Computed values

Task: estimate the r²SCAN result for interstitial N in β-Ga2O3 [C2/m] (charge -1, at a 3-fold site of O, Cs symmetry, atom: the defect's N, with 1 O and 3 Ga as neighbours).
Answer: Einstein frequency along the stiffest axis (all other atoms fixed) 752 cm^-1, Einstein wavenumber along the intermediate principal axis (all other atoms fixed) 701 cm^-1 and Einstein wavenumber along the softest principal axis (all other atoms fixed) 568 cm^-1

Q: What does r2SCAN+rVV10 with HSE06 band edges give for the F_i defect in ordered InAs0.25P0.75 [P-43m] (ordered alloy, chemical potentials referenced to the elemental phases) (remark: a lower state may be missing; not checked against measurements)?
A: The defect formation energy at mid-gap is -2.79 eV and the ground-state defect charge for E_F − E_V = E_g/2 is -1 e.

Task: estimate the r2SCAN+rVV10 result for (Mg, Ti)-codoped w-AlN with Mg on 8.33% and Ti on 8.33% of cation sites ((0001) epitaxial film, -3% biaxial strain, alloy modeled by one Al40Mg4Ti4N48 SQS).
Answer: mean BEC of N perpendicular to c -2.58 e and average Born effective charge of N along the c axis -2.74 e

Task: estimate the PBE0-D3(BJ)/SMD//B3LYP-D4 result for the aqueous cleavage of the Ge-Ge bond of Ge(GeH3)2(OH)-GeH3 (a cluster model of germanium) by F⁻ (3 further explicit waters, etchant at 1 mol/L, direct path with no adduct) (remark: this method missed its lab check; no saddle was found, so a constrained structure stands in for it).
Answer: Gibbs energy at 25 °C of transition state 1 (Ge–F formation with Ge–Ge scission) with respect to the infinitely separated reactants 121.9 kJ mol⁻¹

Task: estimate the ωB97M-V/C-PCM//B3LYP-D4 result for the aqueous-phase hydrolysis of the Si-Sn linkage by water in the Si(OH)3-SnH3 cluster representing SiGeSn (model with 3 extra explicit waters, reacting associatively in pure water) (remark: this method missed its lab check; the change with temperature is unreliable).
Answer: log10 of the Eyring rate constant per bond (s⁻¹) in pure water at 80 °C 2.5 and log10 of the Eyring rate constant per bond (s⁻¹) in pure water at 160 °C 2.7

Q: What does r2SCAN+rVV10 give for the reaction Br* + H* → HBr(g) (recombinative desorption) at neighbouring atoms of two dimers in one row (Si-Br and Ge-H) on Si(001)-(2×1) with no spectator adsorbates around the reaction site (surface supercell of 2.36 nm²) (remark: this method missed its lab check on barriers; a state with two lone dangling bonds may have a lower, spin-polarized form; no saddle was found)?
A: The activation energy is 2.42 eV.

Q: What does RPBE on rescaled r2SCAN geometries give for a free-standing (0001) slab, 0.8 nm thick, of molybdenum phosphide [P-6m2] (ordered array of 5.5 hydrogen adatoms per nm² on the upper face of 5 atomic layers ending in molybdenum on both sides) (remark: not checked against measurements)?
A: The energy of adsorption per hydrogen atom from 1/2 H2, negative when bound, neglecting zero-point vibrations is -0.70 eV.

Q: What does dielectric-dependent range-separated hybrid r2SCAN give for Sn_W with an adjacent S vacancy in freestanding single-layer 2H-WS2 (remark: such values missed their lab check)?
A: The (+/0) level relative to the valence band maximum is 0.50 eV, the (+/0) level's depth below the conduction band minimum is 2.43 eV, the Fermi-level position of the +1/0 charge-state transition, with the vacuum level as zero is -5.93 eV, the (0/-) level relative to the valence band maximum is 1.47 eV, the (0/-) level's depth below the conduction band minimum is 1.46 eV and the Fermi-level position of the 0/-1 charge-state transition, with the vacuum level as zero is -4.96 eV.

Q: What does RPBE give for sulfur substituted for nickel at the (011) twin boundary in MnP-structured NiSi (one solute per 0.66 nm² of boundary area) (remark: not checked against measurements)?
A: The change in Griffith work of interfacial separation per solute atom (Rice-Wang, negative if embrittling), solute kept at the site where cleavage finds it is -1.73 eV.

Task: estimate the r2SCAN with HSE06 band edges result for the N_i defect in cubic yttria (remark: a lower state may be missing; the host's gap may be too narrow).
Answer: (3+/2+) level relative to the valence band maximum 0.73 eV, (3+/2+) level's depth below the conduction band minimum 4.93 eV, (0/-) level relative to the valence band maximum 2.93 eV and (0/-) level's depth below the conduction band minimum 2.73 eV

Q: What does r2SCAN ΔSCF on r2SCAN+rVV10 geometries give for a Cl atom (in Cl2Si; bonded to Si; one of 2 alike) of reacted SiH2Cl2 (split into Cl2Si (on Co) and 2 × H (on Co)) on bare (0001)-oriented cobalt surface (surface concentration Γ = 1.19 nm⁻²) (remark: not checked against measurements; other products may be lower)?
A: The ΔE_B(Cl 2p3/2) relative to Si-bonded Cl in SiH2Cl2 gas with the surface's pre-adsorption work function added is -2.42 eV, the initial-state component of the Cl 2p3/2 binding energy shift with respect to Cl bound to Si in gaseous SiH2Cl2, vacuum-referenced by adding the adsorbate-free surface's work function is 0.20 eV and the Cl 2p3/2 core-level shift minus its initial-state part, both relative to Cl bonded to Si in gas-phase SiH2Cl2 and with the adsorbate-free surface work function added is -2.62 eV.

Q: What does CCSD(T)//ωB97X-D3(BJ) give for the removal of OH from gaseous SeO2(OH)2 to leave SeO2(OH) (remark: not checked against measurements)?
A: The bond dissociation energy D_0 is 2.94 eV.